| compound | case | method | result |
|---|---|---|---|
| uncharged aqueous species [Ag(C2H4NO2)(H2O)3] | distorted seesaw, singlet, ligand bound by 1 amine N; ligand, in any protonation state: glycinate | ωB97M-V/SMD//B3LYP-D4 with no outer waters | intrinsic atomic orbital (IAO) charge of the Ag atom 0.70 e; intrinsic atomic orbital charge on the glycinate ligand -0.73 e; average H2O ligand charge (IAO) 0.01 e; highest IAO charge on any H atom 0.432 e |
| monocation [Ag(NH3)(H2O)3]⁺ in water solution | roughly tetrahedral, singlet | ωB97M-V/SMD//B3LYP-D4 with no outer waters | intrinsic atomic orbital (IAO) charge of the Ag atom 0.72 e; intrinsic atomic orbital charge on the ammonia ligand 0.15 e; average H2O ligand charge (IAO) 0.04 e; highest IAO charge on any H atom 0.423 e |
| [AgCl(OH)]⁻ in aqueous solution | singlet state, linear geometry | ωB97M-V/SMD//B3LYP-D4 with no outer waters | intrinsic atomic orbital (IAO) charge of the Ag atom 0.60 e; net charge on the Cl ligand from IAO population analysis -0.79 e; net IAO charge on coordinated hydroxide -0.82 e; highest IAO charge on any H atom 0.364 e |
| uncharged aqueous species [Ag(C6H4N3)(H2O)] | linear, singlet, ligand bound by 1 ring N; ligand, in any protonation state: benzotriazole | ωB97M-V/SMD//B3LYP-D4 with no outer waters | intrinsic atomic orbital (IAO) charge of the Ag atom 0.69 e; intrinsic atomic orbital charge on the benzotriazole ligand -0.80 e; intrinsic atomic orbital (IAO) charge of the aqua ligand 0.10 e; highest IAO charge on any H atom 0.440 e |
| [AgCl3]²⁻(aq) | trigonal planar, singlet | ωB97M-V/SMD//B3LYP-D4 with no outer waters | intrinsic atomic orbital (IAO) charge of the Ag atom 0.60 e; IAO atomic charge averaged over the Cl ligands -0.87 e |
| [AgI2]⁻ in aqueous solution | singlet state, linear geometry | ωB97M-V/SMD//B3LYP-D4 with no outer waters | intrinsic atomic orbital (IAO) charge of the Ag atom 0.48 e; IAO atomic charge averaged over the I ligands -0.74 e |
| aqueous [Ag(C3H4N2)(OH)] | linear, singlet, ligand bound by 1 ring N, protonated at ring N; ligand, in any protonation state: pyrazole | ωB97M-V/SMD//B3LYP-D4 with no outer waters | intrinsic atomic orbital (IAO) charge of the Ag atom 0.65 e; intrinsic atomic orbital charge on the pyrazole ligand 0.16 e; net IAO charge on coordinated hydroxide -0.80 e; highest IAO charge on any H atom 0.377 e |